CGe4Sn3 (P3m1), -1% uniaxial strain along [0001] | HSE | density of states within about 0.2 eV of the Fermi level: 0.082 states/eV per atom | energy relative to the unstrained cell: 1.136 meV/atom | uniaxial stress, positive in tension: -1.551 GPa
AlAsC2Hf4 (P-6m2), on the lattice of Hf4SnC2As | r²SCAN | density of states within about 0.2 eV of the Fermi level: 0.391 states/eV per atom
As2BaCrNi (I-4m2), +3.6% biaxial strain in the (100) plane | PBEsol+SOC | density of states within about 0.2 eV of the Fermi level: 0.538 states/eV per atom | largest spin moment on one atom: 2.446 μB | largest orbital moment on one atom, in size: 0.043 μB
FeLa2MnO6 (R-3) | GGA-PBEsol | density of states within about 0.2 eV of the Fermi level: 0.292 states/eV per atom | spin polarisation near the Fermi level: -99.78 % | largest spin moment on one atom: 3.330 μB
ordered HgS0.25Se0.5Te0.25 (C2/m), on the lattice of Sn4SSe2Te | LDA | density of states within about 0.2 eV of the Fermi level: 0.430 states/eV per atom
TaIr4Al5 (P4/mmm) | r2SCAN+rVV10 | density of states within about 0.2 eV of the Fermi level: 0.203 states/eV per atom
Cu2LaMgZn2 (P-3m1) | rSCAN | density of states within about 0.2 eV of the Fermi level: 0.680 states/eV per atom
ordered W0.5Mo0.5Al (Pm), on the lattice of WMoNi2 | HSE | density of states within about 0.2 eV of the Fermi level: 0.348 states/eV per atom
ordered SnS1.5Te0.5 (P3m1) | HSE | density of states within about 0.2 eV of the Fermi level: 0.158 states/eV per atom
Al2B (P-3m1) | r2SCAN+D3(BJ) | density of states within about 0.2 eV of the Fermi level: 0.391 states/eV per atom | mean Fermi velocity: 9.305 10⁵ m/s
YGe3 (Cmcm), +0.8% biaxial strain in the (010) plane | GGA-PBEsol | density of states within about 0.2 eV of the Fermi level: 0.323 states/eV per atom | energy relative to the unstrained cell: 1.363 meV/atom | mean in-plane stress, positive in tension: 1.322 GPa
NbNiSn (F-43m) | LDA | density of states within about 0.2 eV of the Fermi level: 1.225 states/eV per atom | mean Fermi velocity: 2.316 10⁵ m/s | shear modulus (Hill average): 73.19 GPa | Young's modulus (Hill average): 191.9 GPa | elastic constant C11: 279.9 GPa | elastic constant C12: 114.1 GPa
SiTi3 (Pm-3n) | OFR2 | density of states within about 0.2 eV of the Fermi level: 1.460 states/eV per atom
Ge3Sn6C (R3m) | rVV10 | density of states within about 0.2 eV of the Fermi level: 0.157 states/eV per atom
As2In5N2P (R3m) | HSE | density of states within about 0.2 eV of the Fermi level: 0.066 states/eV per atom
NVZr2 (Immm) | r²SCAN | density of states within about 0.2 eV of the Fermi level: 0.916 states/eV per atom | mean Fermi velocity: 2.292 10⁵ m/s | Drude plasma energy (mean over directions): 3.225 eV | resistivity times mean free path, ρλ (mean over directions): 12.90 10⁻¹⁶ Ω m²
Ag4SnSb (P4/mmm) | AM05 (remark: doubtful) | density of states within about 0.2 eV of the Fermi level: 0.316 states/eV per atom
platinum diantimonide (PtSb2) (Pnnm) | r²SCAN | density of states within about 0.2 eV of the Fermi level: 0.205 states/eV per atom
Sc3Se (Cmcm) | GGA-PBEsol | density of states within about 0.2 eV of the Fermi level: 1.030 states/eV per atom | shear modulus (Hill average): 44.64 GPa | Young's modulus (Hill average): 111.7 GPa | Poisson's ratio (Hill average): 0.251 | longitudinal speed of sound in a polycrystal: 5.570 km/s | transverse speed of sound in a polycrystal: 3.213 km/s
NiRuSi2 (P4mm) | optB88-vdW | density of states within about 0.2 eV of the Fermi level: 0.481 states/eV per atom | mean Fermi velocity: 2.523 10⁵ m/s
ordered ScTe0.5S0.5 (R3m), +2% biaxial strain in the (11-20) plane, other dimensions held | GGA-PBEsol (remark: doubtful: the average over energy may be far from the value at the Fermi level itself, and can even change the other way) | density of states within about 0.2 eV of the Fermi level: 0.232 states/eV per atom
CuNi2W (P4/mmm) | r2SCAN+rVV10 | density of states within about 0.2 eV of the Fermi level: 0.547 states/eV per atom | mean Fermi velocity: 4.265 10⁵ m/s | Drude plasma energy (mean over directions): 5.591 eV | Drude plasma energy (in the basal plane): 5.801 eV | Drude plasma energy (along c): 5.146 eV | resistivity times mean free path, ρλ (mean over directions): 8.971 10⁻¹⁶ Ω m²
In3Sc2Sr (P4/mmm) | TM | density of states within about 0.2 eV of the Fermi level: 0.723 states/eV per atom
Lu3MgN (Pm-3m) | OFR2 | density of states within about 0.2 eV of the Fermi level: 1.044 states/eV per atom
ordered Hf0.75Ti0.25C (Pmmm) | HSE | density of states within about 0.2 eV of the Fermi level: 0.085 states/eV per atom
AlAuPt2 (P4/mmm) | optB88-vdW | density of states within about 0.2 eV of the Fermi level: 0.163 states/eV per atom | shear modulus (Hill average): 73.01 GPa | Young's modulus (Hill average): 194.7 GPa | elastic constant C11: 268.2 GPa | elastic constant C12: 137.9 GPa | elastic constant C13: 169.0 GPa
AlGa2LaPt (Imm2) | HISS+SOC | density of states within about 0.2 eV of the Fermi level: 0.361 states/eV per atom
Sc3NiCu2 (Cmmm), -3% biaxial strain in the (001) plane | LDA | density of states within about 0.2 eV of the Fermi level: 0.695 states/eV per atom
IrPt2 (P-3m1) | LAK | density of states within about 0.2 eV of the Fermi level: 1.488 states/eV per atom | mean Fermi velocity: 3.895 10⁵ m/s
Cu3Sn (P63/mmc), +2% biaxial strain in the (0001) plane | LDA | density of states within about 0.2 eV of the Fermi level: 0.274 states/eV per atom | mean in-plane stress, positive in tension: 3.263 GPa
HfCuSn (P63mc), +2% uniaxial strain along [1-100], other dimensions held | SCAN+rVV10 | density of states within about 0.2 eV of the Fermi level: 0.346 states/eV per atom
C2VZr (P6_3/mmc) | rSCAN | density of states within about 0.2 eV of the Fermi level: 0.455 states/eV per atom